Computed values

Within DFT-PBEsol, AlMn (space group P4/mmm) (+2.4% biaxial strain in the (001) plane) (remark: not the ground state) is found to have a strain along the (001) plane normal of -2.986 %.

Within DFT-r2SCAN, In2AlSe4 (space group No. 82) (-1.5% (001) biaxial strain) is found to have a strain along the (001) plane normal of 2.322 %.

Sn3Ge3Se5Te (space group No. 99) (-1.6% (001) biaxial strain) was studied in DFT-HSE06, where its strain along the (001) plane normal equals 0.366 %.

CaAg2Ge2 (space group I4/mmm) (+1.5% biaxial strain in the (001) plane) was studied in DFT-r2SCAN, where its strain along the (001) plane normal equals -1.388 %.

ordered Mg0.2Cd0.4Zn0.4O (space group No. 119) (+1.6% (001) biaxial strain) was studied in DFT-r2SCAN, where its strain along the (001) plane normal equals -2.594 %.

Ta2Nb5 (space group I4/mmm) (-1% biaxial strain in the (001) plane) was studied in DFT-r2SCAN, where its strain along the (001) plane normal equals 1.114 %.

Within DFT-r2SCAN, NbAlMo6 (space group No. 123) (+3% (001) biaxial strain) is found to have a strain along the (001) plane normal of -2.796 %.

KAlSiO4 (space group No. 82) (-1.5% (001) biaxial strain) was studied in DFT-HSE06, where its strain along the (001) plane normal equals 1.293 %.

SrCu2Se4 (space group No. 88) (+3.6% (001) biaxial strain) was studied in DFT-r2SCAN, where its strain along the (001) plane normal equals -3.381 %.

Within DFT-r2SCAN, Cu2ZnO4 (space group I41/a) (-1.2% biaxial strain in the (001) plane) is found to have a strain along the (001) plane normal of 0.866 %.

ordered BaCoSi0.25Ge0.75 (space group No. 107) (+0.5% (001) biaxial strain) was studied in DFT-r2SCAN, where its strain along the (001) plane normal equals -0.417 %.

FePt3 (space group I4/mmm) (+1.5% biaxial strain in the (001) plane) was studied in DFT-PBEsol, where its strain along the (001) plane normal equals -1.831 %.

Within DFT-r2SCAN, Ag4Mg5Tl (space group No. 123) (+3% (001) biaxial strain) is found to have a strain along the (001) plane normal of -3.982 %.

RhPd8 (space group I4/mmm) (+0.75% biaxial strain in the (001) plane) was studied in DFT-r2SCAN, where its strain along the (001) plane normal equals -1.089 %.

Y4LuP5 (space group I4/m) (+2% biaxial strain in the (001) plane) was studied in DFT-r2SCAN, where its strain along the (001) plane normal equals -0.584 %.

Within DFT-HSE06, KAlTe2 (space group No. 84) (+3% (001) biaxial strain) is found to have a strain along the (001) plane normal of -0.438 %.

V5Se4 (space group No. 87) (+0.75% (001) biaxial strain) was studied in DFT-r2SCAN, where its strain along the (001) plane normal equals -0.540 %.

Within DFT-r2SCAN, PdNiSn2 (space group No. 99) (+3% (001) biaxial strain) is found to have a strain along the (001) plane normal of -1.494 %.

TaW4Cr4 (space group No. 139) (-1% (001) biaxial strain) was studied in DFT-r2SCAN, where its strain along the (001) plane normal equals 0.792 %.

Ga2Al4P3Sb3 (space group P-4m2) (-1.2% biaxial strain in the (001) plane) was studied in DFT-HSE06, where its strain along the (001) plane normal equals 1.097 %.

BaCo6As2 (space group P4/mmm) (+2.4% biaxial strain in the (001) plane) was studied in DFT-PBEsol, where its strain along the (001) plane normal equals -3.420 %.

Fe5RhPt2 (space group No. 139) (+2% (001) biaxial strain) was studied in DFT-PBEsol, where its strain along the (001) plane normal equals -2.474 %.

Within DFT-r2SCAN, CaPt2GaPb (space group No. 129) (-0.8% (001) biaxial strain) is found to have a strain along the (001) plane normal of 1.075 %.

Pu3Al (space group No. 99) (+2.4% (001) biaxial strain) was studied in DFT-PBEsol, where its strain along the (001) plane normal equals -4.180 %.

MgCdZn2S4 (space group I-42m) (+1.5% biaxial strain in the (001) plane) was studied in DFT-HSE06, where its strain along the (001) plane normal equals -1.889 %.

Within DFT-r2SCAN, Pd4Cu3Ge (space group No. 139) (+1.2% (001) biaxial strain) is found to have a strain along the (001) plane normal of -1.469 %.

Within DFT-HSE06, ScAl2Ga2N5 (space group I-4m2) (-0.5% biaxial strain in the (001) plane) is found to have a strain along the (001) plane normal of 0.535 %.

Within DFT-PBEsol, tetragonal spinel ZnV2O4 (+3% (001) biaxial strain) is found to have a strain along the (001) plane normal of -3.733 %.

Within DFT-r2SCAN, HfCuIr2Co2Al2 (space group No. 115) (+1.5% (001) biaxial strain) is found to have a strain along the (001) plane normal of -1.550 %.

Pb3CdSSe3 (space group No. 99) (+0.5% (001) biaxial strain) was studied in DFT-r2SCAN, where its strain along the (001) plane normal equals -0.147 %.

Within DFT-r2SCAN, Ag6GeSO8 (space group I41/amd) (-1% biaxial strain in the (001) plane) is found to have a strain along the (001) plane normal of 1.314 %.

Within DFT-r2SCAN, Al3Mo2Cu (space group P4/mmm) (-1% biaxial strain in the (001) plane) is found to have a strain along the (001) plane normal of 0.725 %.